{"compound": "La3Cu", "space_group": "Imm2", "system": "(100)-oriented surface, 3.6 Å thick", "method": "BEEF-vdW", "workfunction [eV]": 3.05}
{"compound": "La2Ir", "space_group": "P-3m1", "system": "(10-10)-oriented surface, 7.3 Å thick", "method": "r²SCAN", "workfunction [eV]": 2.53}
{"compound": "MoPd2", "space_group": "R-3m", "system": "(0001) surface, 6.7 Å film", "method": "BLYP", "workfunction [eV]": 3.89}
{"compound": "NiCuTe", "space_group": "F-43m", "system": "(110)-oriented surface, 10.2 Å thick", "method": "GGA-PBEsol", "workfunction [eV]": 4.78}
{"compound": "AuSn5Sb4", "space_group": "I4/mmm", "system": "(100) surface, 6.4 Å film", "method": "r²SCAN", "workfunction [eV]": 4.53}
{"compound": "HfVGe", "space_group": "P4/nmm", "system": "(001)-oriented surface, 7.2 Å thick", "method": "GGA-PBEsol", "workfunction [eV]": 3.40}
{"compound": "TiMnRh2", "space_group": "P4/mmm", "system": "(110) surface, 4.3 Å film", "method": "r²SCAN", "workfunction [eV]": 4.45}
{"compound": "HfPt3Pd4", "space_group": "Immm", "system": "(010)-oriented surface, 9.9 Å thick", "method": "r²SCAN", "workfunction [eV]": 4.87}
{"compound": "Sc2SnN", "system": "(11-20) surface slab, thickness ≈ 10 Å, indices referred to the ordered cell, Lu substituted for the outermost Sc", "method": "HSEsol", "workfunction [eV]": 3.03}
{"compound": "Ni3Sn2Sb2", "space_group": "Cm", "system": "(010)-oriented surface, 4.0 Å thick", "method": "GGA-PBEsol", "workfunction [eV]": 4.53}
{"compound": "SrNiAgGe", "space_group": "P4/nmm", "system": "(100)-oriented surface, 4.0 Å thick", "method": "DFT-LDA", "workfunction [eV]": 3.91}
{"compound": "Y3AgZn2", "space_group": "P4/mmm", "system": "(110)-oriented surface, 10.0 Å thick", "method": "GGA-PBEsol", "workfunction [eV]": 3.46}